DFT results

wurtzite AsIn [P6₃mc], -1.5% biaxial strain parallel to (0001) by DFT (PBE) → E_strain 4.540 meV per atom, average in-plane stress (tensile positive) -1.673 GPa
AuPdSn₈ [C222], -0.8% biaxial strain parallel to (010) by PET-MAD-S 1.6 (machine-learned potential) → E_strain 0.835 meV per atom, average in-plane stress (tensile positive) -0.665 GPa
ordered Cd₀.₂₅Zn₀.₇₅S [P3m1], (0001)-plane biaxial strain: +3%, cell clamped out of plane by Stillinger-Weber (force field) → E_strain 22.66 meV per atom, average in-plane stress (tensile positive) 5.556 GPa
rutile (O₂Ti), +1.2% biaxial strain parallel to (110) by PET-OMat-S (machine-learned potential) → E_strain 5.354 meV per atom, average in-plane stress (tensile positive) 6.481 GPa
Sn3Sb2 [Pn-3m], +2% biaxial strain in the (001) plane by DFT (PBEsol) → E_strain 0.963 meV per atom, average in-plane stress (tensile positive) 0.186 GPa
Mo3S4Te2, sheet, -1.6% uniaxial strain along a shortest lattice vector by MACE-MPA-0 (machine-learned potential) → E_strain 2.805 meV per atom, in-plane uniaxial stress (+ tensile, − compressive) -1.835 N/m
Al2TiO5 [Cmc21], +3% uniaxial strain along [010], other dimensions held by rigid-ion Morse (force field) → E_strain 9.194 meV per atom, stress along the uniaxial loading direction (positive for tension) 9.381 GPa
Cd₂ClP [R3m], +0.8% biaxial strain parallel to (0001) by vdW-DF-cx → E_strain 1.026 meV per atom, average in-plane stress (tensile positive) 0.780 GPa